First-principles data

HSE06 on r2SCAN geometries predicts that a Zn atom (bonded to 4 O; 2.48 Å from the defect) at interstitial H (charge -1; as a hydroxyl; nearest metals Ga at 2.4 Å, Zn at 2.5 Å, Zn at 2.5 Å, Zn at 2.9 Å and Ga at 3.1 Å) in amorphous InGaZnO4 of low density (5.53 g/cm³) (remark: such values missed their lab check; a learned potential made the glass; it may ionize in a larger cell; metals trap two of the electrons, and in HSE06 such forms are almost never as stable as charge +1; includes a lasting rearrangement of the glass) has a ⁶⁷Zn C_Q of -24.2 MHz. HSE06 on r2SCAN geometries predicts that a Zn atom (bonded to 4 O; 2.58 Å from the defect) at interstitial H (charge -1; as a hydroxyl; nearest metals Ga at 2.4 Å, Zn at 2.5 Å, Zn at 2.6 Å, Ga at 2.8 Å and Ga at 3.0 Å) in amorphous In-Ga-Zn oxide (In:Ga:Zn = 1:1:4) (remark: such values missed their lab check; a learned potential made the glass; it may ionize in a larger cell; metals trap two of the electrons, and in HSE06 such forms are almost never as stable as charge +1) has a ⁶⁷Zn C_Q of 14.1 MHz.